Computed values

r2SCAN+rVV10 run on Ac2PoO2 in I4/mmm finished: average volume per atom = 25 Å3/atom
r2SCAN+rVV10 run on CsLaS2 in R-3m finished: density = 4.32 g cm⁻³, signed distance to the hull of all other phases (positive above) = -128 meV atom⁻¹, E_coh per atom = 4.98 eV/atom
DFT-PBE run on Ba-Cu compound BaCu2 in Fd-3m, (110) facet finished: workfunction = 2.2 eV
DFT-PBEsol run on Tl in a dilute Cu–Tl alloy at 425 °C and +1.4 GPa (remark: positive pressure is hydrostatic tension) finished: solute-vacancy binding energy Eb = 0.397 eV, activation barrier for impurity exchange with a neighbouring vacancy = 0.290 eV
HSE06+D3 run on magnesium indium selenide (MgIn2Se4) in P2_1/m finished: calculated smallest direct gap = 1.95 eV, density = 5.13 g cm⁻³, signed distance to the hull of all other phases (positive above) = 33 meV atom⁻¹
VASP (PBEsol) run on BAs, doped with 10^19 cm⁻³ Si, grown at 1600 °C with anion share 1 and 10^−1 bar of hydrogen, annealed at 1000 °C finished: base-10 logarithm of the hole concentration per cm³ = 19.01, acceptor ionization energy EA = 0.0444 eV, log₁₀(compensating charge density/cm⁻³) = 16.12, log₁₀ solid solubility (cm⁻³) = 20.52, dopant supersaturation = -0.754 eV
DFT-HSE06 run on HfThTe2F4 in P4mm finished: calculated band gap = 2.0 eV
DFT-PBE run on Sr-La-Ir compound SrLaIr in F-43m, (110) facet finished: workfunction = 2.7 eV
r2SCAN+rVV10 run on cesium lithium oxide (CsLiO) in P4/nmm finished: density = 4.93 g cm⁻³, signed distance to the hull of all other phases (positive above) = 17 meV atom⁻¹, E_coh per atom = 3.33 eV/atom
RPBE run on Th-Ni-Cu compound ThNiCu in P-6m2, (10-11) facet finished: RPBE ΔE_ads(*N) = -1.32 eV
PET-MAD, by classical dynamics run on BaSrCdF6 in P3m1, element: F, temperature: 800, vacancies: 0 finished: log₁₀ of the fluorine tracer diffusion coefficient D* (or its upper limit) in the pristine crystal at 800 K, from MD with a universal interatomic potential = -5.69 cm²/s, base-10 logarithm of the fluorine ionic conductivity (or its upper limit) in the pristine crystal at 800 K from molecular dynamics with a universal interatomic potential = -0.39 S/cm, activation energy for F diffusion in the perfect crystal from MD with a universal potential = 0.48 eV
DFT-r2SCAN run on LaCuTe2 in P21/c finished: enthalpy of formation = -1.2 eV/atom
DFT-r2SCAN run on potassium tungsten molybdenum arsenide (K3W2Mo4As6) in I4/mmm finished: average volume per atom = 22 Å3/atom
r2SCAN+rVV10 run on As2O3 in Pna2_1 finished: self-trapping energy for holes = 0.14 eV, hole polaron level above the VBM = 1.05 eV
DFT-HSE06 run on HgCd2Cl6 in P-1 finished: calculated band gap = 4.1 eV
RPBE run on titanium zinc carbide (Ti3ZnC) in Pm-3m, (100) facet finished: RPBE ΔE_ads(*H) = -0.87 eV, CH3 adsorption energy (RPBE) = 0.27 eV, ΔE_H* − ΔE_CH3* from RPBE = -1.13 eV